Computed values

formula, symmetry, case, method, isotropic ¹³C hyperfine coupling a [MHz], axial ¹³C hyperfine coupling b (A∥ = a + 2b) [MHz], net spin on the atom (in its Voronoi cell) [electrons], net s spin on the atom (in its PAW sphere) [electrons], net p spin on the atom (in its PAW sphere) [electrons]
3C-carborundum, "F-43m, No. 216", "substitutional aluminum on the silicon site neighboring substitutional boron on the carbon site, 3C polytype, charge -1, spin 1/2, about C3v symmetry, nucleus: C with 4 Si at 1.88 to 1.89 Å, 6.31 Å from the atom with the most spin, mean of 3 alike", HSE06, 2.91, 0.85, 0.007, 0.001, 0.004